Calculated properties

| formula | symmetry | method | volume [Å³ per atom] |
|---|---|---|---|
| CuPd₅Ti₄ | No. 123 | DFT (r2SCAN) | 15.2 |
| GdNiO3 | R-3c | r2SCAN+U | 10.7 |
| Cu₄Pd₂Y₃ | No. 12 | DFT (r2SCAN) | 18.8 |
| Zr6Ru5Pd | Immm | DFT (r2SCAN) | 17.5 |